Calculated properties

Compound & Space group & System & Method & Remark & Result \\
\hline
rhombohedral Mg2TiGeO6 & No. 146 & - & PBEsol & - & lowest optical-branch frequency at the BZ center (negative for an imaginary mode) 197.9 cm^-1; mean high-frequency relative permittivity 4.295; polarization-averaged long-wavelength refractive index 2.072; signed birefringence (nε − nω) -0.219 \\
rhombohedral NaVO2 & No. 166 & +3% isotropic strain within the (001) plane & SevenNet-l3i5+D3(BJ) (machine-learned potential) & not the ground state & lowest optical-branch frequency at the BZ center (negative for an imaginary mode) 146.0 cm^-1 \\
orthorhombic IrCu2Al3 & No. 42 & - & PET-OMat-S (machine-learned potential) & - & lowest optical-branch frequency at the BZ center (negative for an imaginary mode) 72.91 cm^-1 \\
ScBiSe2Te & R3m & - & PBE+D3(BJ) & - & lowest optical-branch frequency at the BZ center (negative for an imaginary mode) 44.62 cm^-1 \\
B2 YZn & Pm-3m & -1% biaxial strain in the (111) plane & r2SCAN & - & lowest optical-branch frequency at the BZ center (negative for an imaginary mode) 146.0 cm^-1 \\
orthorhombic ordered Zr0.5Ti0.5O2 & No. 65 & +0.8% isotropic strain within the (100) plane & rigid-ion Morse (force field) & - & lowest optical-branch frequency at the BZ center (negative for an imaginary mode) 177.3 cm^-1 \\
monoclinic TiSiO4 & No. 9 & - & rigid-ion Morse (force field) & - & lowest optical-branch frequency at the BZ center (negative for an imaginary mode) 33.67 cm^-1 \\
thorutite (ThTi2O6) & - & uniaxial strain ∥ [001]: +1% & PBEsol & - & lowest optical-branch frequency at the BZ center (negative for an imaginary mode) 112.7 cm^-1 \\
monoclinic Pt3Ga2Sn2 & No. 8 & - & SevenNet-l3i5 (machine-learned potential) & - & lowest optical-branch frequency at the BZ center (negative for an imaginary mode) 49.74 cm^-1 \\
NbAs & I41md & - & PET-OMAD-S (machine-learned potential) & - & lowest optical-branch frequency at the BZ center (negative for an imaginary mode) 139.0 cm^-1 \\
trigonal BAlPSb & No. 156 & - & MACE-MPA-0 (machine-learned potential) & - & lowest optical-branch frequency at the BZ center (negative for an imaginary mode) 100.9 cm^-1 \\
orthorhombic MoAl & No. 65 & under uniaxial strain of +4.5% in the [100] direction, other dimensions fixed & PET-OMat-S (machine-learned potential) & - & lowest optical-branch frequency at the BZ center (negative for an imaginary mode) 85.24 cm^-1 \\